{"formula": "Rh2In3", "sg": "P-3m1", "case": "at 8 GPa", "xc": "r2SCAN", "N(E) within ~0.2 eV of EF [states/eV per atom]": 0.580}
{"formula": "AgNb₅", "sg": "Cmmm, no. 65", "case": "+3% uniaxial strain along [100], other dimensions held", "xc": "HSE06", "N(E) within ~0.2 eV of EF [states/eV per atom]": 0.682, "E_strained − E_unstrained [meV atom⁻¹]": 10.60, "uniaxial stress (tension positive) [GPa]": 6.332}
{"formula": "Zn₂ZrCd", "sg": "P4/mmm, no. 123", "xc": "SOGGA", "N(E) within ~0.2 eV of EF [states/eV per atom]": 0.447, "⟨vF⟩ [10⁵ m/s]": 6.211}
{"formula": "BiFeLa₃", "sg": "R3m, no. 160", "xc": "PBEsol", "N(E) within ~0.2 eV of EF [states/eV per atom]": 0.866}
{"formula": "PtTa", "sg": "P4/mmm, no. 123", "xc": "r2SCAN", "N(E) within ~0.2 eV of EF [states/eV per atom]": 0.501, "⟨vF⟩ [10⁵ m/s]": 6.917, "isotropically averaged Drude plasma energy [eV]": 6.563, "intraband plasma energy for polarisation parallel to the basal plane [eV]": 6.729, "c-axis Drude plasma frequency [eV]": 6.220, "direction-averaged ρλ [10⁻¹⁶ Ω m²]": 8.873}
{"formula": "Cu₄AuZr", "sg": "F4̄3m, no. 216", "case": "+0.8% biaxial strain in the (111) plane", "xc": "r2SCAN+SOC", "N(E) within ~0.2 eV of EF [states/eV per atom]": 0.533, "E_strained − E_unstrained [meV atom⁻¹]": 1.626, "half-trace of the in-plane stress tensor (compression negative) [GPa]": 2.311}
{"formula": "Sn₂Sc₂La₂N", "sg": "I4/mmm, no. 139", "xc": "PBEsol", "N(E) within ~0.2 eV of EF [states/eV per atom]": 0.856, "polycrystalline shear modulus in the Voigt-Reuss-Hill approximation [GPa]": 45.11, "Hill-averaged Young's modulus [GPa]": 113.3, "elastic stiffness constant C11 [GPa]": 146.7, "elastic stiffness constant C12 [GPa]": 62.73, "elastic stiffness constant C13 [GPa]": 33.94}
{"formula": "WVNbTi", "sg": "F4̄3m, no. 216", "xc": "WC", "N(E) within ~0.2 eV of EF [states/eV per atom]": 1.688, "⟨vF⟩ [10⁵ m/s]": 3.802}